Simulation summary

SiH2 adsorbed on α-cristobalite SiO2(101) with 4.9 single silanols per nm², coverage 0.61 per nm², intact; ωB97M-V//r2SCAN+rVV10 (remark: the same calculation in r2SCAN+rVV10 missed its lab check; at best metastable, as a reacted form is lower in r2SCAN+rVV10); adsorption energy (negative if bound): -1.06 eV
Ru(acac)2(CO)2 adsorbed on Ru(0001), acac: acetylacetonate; optB88-vdW//rev-vdW-DF2 (remark: the same calculation in rev-vdW-DF2 missed its lab check); adsorption energy (negative if bound): -2.76 eV; formation energy (against Ru(s), CH4(g), H2O(g) and H2(g)): 11.02 eV
BF3 adsorbed on the clean m-HfO2(-111) surface, coverage 0.76 per nm², intact; ωB97M-V//r2SCAN+rVV10 (remark: not checked against measurements); adsorption energy (negative if bound): -2.62 eV
NH3 on clean RuAl(110), coverage 1.00 per nm², intact; rev-vdW-DF2 (remark: the same calculation in r2SCAN+rVV10 missed its lab check); adsorption energy (negative if bound): -1.07 eV
Ta(NMe2)5 adsorbed on a free sheet of graphene, coverage 0.77 per nm², intact; rev-vdW-DF2//r2SCAN+rVV10 (remark: not checked against measurements); adsorption energy (negative if bound): -0.69 eV
SiCl3OC(CH3)(CHC(CH3)(O)) surface species on Co/Si-terminated CoSi(100); r2SCAN+rVV10//rev-vdW-DF2 (remark: the same calculation in rev-vdW-DF2 missed its lab check; a lower, chelated state may have been missed; the slab's lower magnetic state isn't used); adsorption energy (negative if bound): -2.42 eV; formation energy (against CH4(g), H2O(g), SiH4(g), HCl(g) and H2(g)): 0.62 eV
CH2NCCH adsorbed on the Ni/Si-terminated NiSi(111) surface; rev-vdW-DF2 (remark: this method missed its lab check); adsorption energy (negative if bound): -3.74 eV; formation energy (against CH4(g), NH3(g) and H2(g)): 3.50 eV
atomic F adsorbed on InP(100)-(2×2), ending in P dimers with one H each, coverage 0.72 per nm²; HSE06-D3//r2SCAN+rVV10 (remark: not checked against measurements; a bond of the surface opens); adsorption energy (negative if bound): -3.02 eV; adsorption energy (against half a free F2 molecule): -2.24 eV
HCN adsorbed on Si-terminated TiSi(210) (axes b < c < a); RPBE//rev-vdW-DF2 (remark: the same calculation in rev-vdW-DF2 missed its lab check); adsorption energy (negative if bound): -0.95 eV; formation energy (against CH4(g), NH3(g) and H2(g)): 2.26 eV
Sn(NMe2)4 adsorbed on 4H-SiC(0001), with one OH on each top Si atom, coverage 1.02 per nm², intact; ωB97M-V//r2SCAN+rVV10 (remark: not checked against measurements; an idealized termination); adsorption energy (negative if bound): -0.97 eV
H2S on a (2×2)-O overlayer at fcc hollows on Ir(111), θ_O = 1/4 ML, coverage 0.98 per nm², intact; vdW-DF2 (remark: not checked against measurements); adsorption energy (negative if bound): -0.86 eV
Al(N(CH3)2)2(CH3O) adsorbed on Al-terminated Al3Ta(110); RPBE//rev-vdW-DF2 (remark: the same calculation in rev-vdW-DF2 missed its lab check); adsorption energy (negative if bound): -1.71 eV; formation energy (against Al(s), CH4(g), NH3(g), H2O(g) and H2(g)): 3.27 eV
pyridine adsorbed on bare CoSi2(111), ending in a Si-Co-Si trilayer, coverage 0.91 per nm², intact; vdW-DF2 (remark: not checked against measurements); adsorption energy (negative if bound): -0.77 eV
O3 on bare tetragonal rutile SnO2(110), coverage 0.78 per nm², intact; HSE06-D3//r2SCAN+rVV10 (remark: depends on the slab's thickness); adsorption energy (negative if bound): -0.92 eV
HfCl4 adsorbed on hydroxylated α-Al2O3(0001), with 15.3 bridging OH per nm², coverage 0.73 per nm², intact; HSE06-D3//r2SCAN+rVV10 (remark: not checked against measurements); adsorption energy (negative if bound): -2.93 eV
BF3 adsorption on isolated single-layer h-BN without a substrate, coverage 0.74 per nm², intact; ωB97M-V//r2SCAN+rVV10 (remark: not checked against measurements); adsorption energy (negative if bound): -0.27 eV
Mo(CO)6-adsorbed hydroxylated anatase TiO2 (001) surface, 4.7 terminal OH groups/nm², coverage 0.78 per nm², intact; RPBE-D3//r2SCAN+rVV10 (remark: not checked against measurements; the real surface's reconstruction is left out); adsorption energy (negative if bound): -0.57 eV
Rh(acac)(CO)2 adsorbed on Rh(111) precovered with 6.4 CH3 per nm², 1.57 nm² cell, acac: acetylacetonate; rev-vdW-DF2 (remark: this method missed its lab check on clean surfaces); adsorption energy (negative if bound): -2.52 eV; change in adsorption energy from the clean surface (positive if weaker): 0.76 eV
HfI4 adsorbed on bare Cu(111), coverage 1.14 per nm², intact; r2SCAN+rVV10 (remark: this method missed its lab check); adsorption energy (negative if bound): -2.82 eV
EtOH adsorbed on TiN(111), with a full layer of O in the places of the next N, and H on one O in three, coverage 1.08 per nm², intact; r2SCAN+rVV10 (remark: not checked against measurements; an idealized termination); adsorption energy (negative if bound): -0.79 eV
atomic Cl adsorbed on GaN(10-10), with one OH on each top Ga and one H on each top N, coverage 1.01 per nm²; HSE06-D3//r2SCAN+rVV10 (remark: not checked against measurements); adsorption energy (negative if bound): -0.80 eV; adsorption energy (against half a free Cl2 molecule): 0.51 eV
Si2H6 adsorbed on Si0.5Ge0.5(100)-(2×1), with one H on each dimer atom, coverage 0.82 per nm², intact; r2SCAN+rVV10 (remark: not checked against measurements; one random arrangement of the alloy); adsorption energy (negative if bound): -0.36 eV
SiH3(NMe2) adsorbed on β-Si3N4(0001) with 6.0 OH and 6.0 NH per nm², coverage 0.67 per nm², intact; ωB97M-V//r2SCAN+rVV10 (remark: not checked against measurements; the surface is metastable, as it has a lower form); adsorption energy (negative if bound): -0.67 eV
AlCl2I adsorbed on Al/Sc-terminated Al3Sc(111); optB88-vdW//rev-vdW-DF2 (remark: the same calculation in rev-vdW-DF2 missed its lab check; some starts fell apart, so it may be short-lived); adsorption energy (negative if bound): -2.21 eV; formation energy (against Al(s), HCl(g), HI(g) and H2(g)): -5.37 eV
NF3 adsorbed on amorphous InGaZnO4 with 6.9 OH per nm², coverage 0.86 per nm², intact; ωB97M-V//r2SCAN+rVV10 (remark: not checked against measurements; one small patch, and a learned potential made the glass; the surface is metastable, as it has a lower form; at best metastable, as a reacted form is lower in r2SCAN+rVV10); adsorption energy (negative if bound): -0.35 eV
TiF4 adsorbed on bare Co(0001), coverage 1.19 per nm², intact; rev-vdW-DF2 (remark: the same calculation in r2SCAN+rVV10 missed its lab check); adsorption energy (negative if bound): -0.37 eV
N2O bound to hydroxylated monoclinic ZrO2(-111), areal density of bridging OH 4.5/nm², coverage 0.75 per nm², intact; RPBE-D3//r2SCAN+rVV10 (remark: not checked against measurements); adsorption energy (negative if bound): -0.27 eV
SiHBr3 on the Si-terminated C49-TiSi2(021) surface (a < c < b); rev-vdW-DF2 (remark: this method missed its lab check); adsorption energy (negative if bound): -0.42 eV; formation energy (against HBr(g), SiH4(g) and H2(g)): -2.72 eV
Al(CH3)3 adsorbed on Al-terminated θ-CuAl2(001) precovered with 2.2 hfac per nm², 1.83 nm² cell, hfac: hexafluoroacetylacetonate; r2SCAN+rVV10//rev-vdW-DF2 (remark: the same calculation in rev-vdW-DF2 missed its lab check on clean surfaces; the layer rearranges into a lower form than its reference; the search may have missed a lower arrangement of the layer); adsorption energy (negative if bound): -0.64 eV
GaMe3 adsorbed on hydroxylated bixbyite In2O3(111), with 3.4 bridging OH per nm², coverage 0.56 per nm², intact; ωB97M-V//r2SCAN+rVV10 (remark: not checked against measurements; at best metastable, as a reacted form is lower in r2SCAN+rVV10); adsorption energy (negative if bound): -1.54 eV
pyridine adsorbed on a free monolayer of MoS2, coverage 0.72 per nm², intact; RPA+rSE@PBEsol//r2SCAN+rVV10 (remark: not checked against measurements); adsorption energy (negative if bound): -0.45 eV
AlCl adsorbed on Ni(111); rev-vdW-DF2 (remark: this method missed its lab check); adsorption energy (negative if bound): -2.95 eV; formation energy (against Al(s), HCl(g) and H2(g)): -2.56 eV